Simulation summary

Calculations on ordered AlP0.75As0.25 in P3m1, trigonal with HSE06 (remark: without LO-TO splitting) yield a highest Γ-point phonon frequency of 466 cm^-1.

Calculations on RhV2 in Fd-3m, cubic (in the Fe2Rh lattice) with r²SCAN (remark: doubtful; without LO-TO splitting) yield a highest Γ-point phonon frequency of 507 cm^-1.

Calculations on La3CoSn in Pm-3m (+1.6% biaxial strain in the (111) plane, other dimensions held) with HSE06 (remark: without LO-TO splitting) yield a highest Γ-point phonon frequency of 119 cm^-1.

Calculations on Bi2Te5 in C2/m, monoclinic with rVV10 yield a frequency of the lowest Γ-point optical mode (negative values denote imaginary frequencies) of 20.99 cm^-1.

With HSEsol, we obtain for hexagonal CoMnGe in P6_3/mmc, hexagonal a frequency of the lowest Γ-point optical mode (negative values denote imaginary frequencies) of -28.77 cm^-1.

With MS-PBEl, we obtain for Sc2O2Se in P-3m1, trigonal (-1% [0001] uniaxial strain) a strain energy of 0.975 meV per atom and a longitudinal stress in uniaxial tension (+) or compression (−) of -1.892 GPa.

With rigid-ion Morse (force field), we obtain for AlMgScO4 in R3m, rhombohedral an average volume per atom of 11 Å³ per atom.

With AFQMC, we obtain for wurtzite AlAs in P63mc a cohesive energy of the solid of 3.899 eV/atom. When AlAs (F-43m) is measured, the cohesive energy is 3.879 eV per atom.

Calculations on SnAl5 in Cmmm, orthorhombic with SG4 (remark: without LO-TO splitting) yield a highest Γ-point phonon frequency of 294 cm^-1.

With HSE06, we obtain for ordered In2Si0.5Ge0.5STe2 in Amm2, orthorhombic (remark: doubtful: it includes the strain energy of another functional's geometry) a heat of formation of -0.2 eV/atom.

With LDA, we obtain for 4H-Ag in P63/mmc (+2% biaxial strain in the (0001) plane) a N(E) within ~0.2 eV of E_F of 0.268 states/eV per atom, an average v_F of 13.51 10⁵ m/s and an average in-plane stress (σ_xx + σ_yy)/2 (tensile > 0) of 3.910 GPa.

With PET-OMAD-S (machine-learned potential), we obtain for rock-salt cadmium monoxide (under biaxial strain of +1.6% in the (001) plane, other dimensions fixed) a frequency of the lowest Γ-point optical mode (negative values denote imaginary frequencies) of 220.7 cm^-1.

Calculations on B5N3PAs in Imm2, orthorhombic ((100) in-plane biaxial strain of +4.5%) with GFN1-xTB (tight binding) yield a strain energy of 61.70 meV per atom and an average in-plane stress (σ_xx + σ_yy)/2 (tensile > 0) of 23.98 GPa.

With HSE06, we obtain for Au3PSe4 in Pmn2_1, orthorhombic an average volume per atom of 26 Å³ per atom.

With LDA, we obtain for stannite Cu2MnSnSe4 in I-42m (+2% biaxial strain in the (001) plane, other dimensions held) a N(E) within ~0.2 eV of E_F of 0.119 states/eV per atom, a spin polarization near E_F of 24.25 % and a maximum spin magnetic moment on a single atom of 4.616 μB.

With r²SCAN+D3(BJ)-ATM, we obtain for MgCdBaTe3 in Cmcm, orthorhombic a mean high-frequency relative permittivity of 7.480 and a directionally averaged long-wavelength refractive index of 2.735.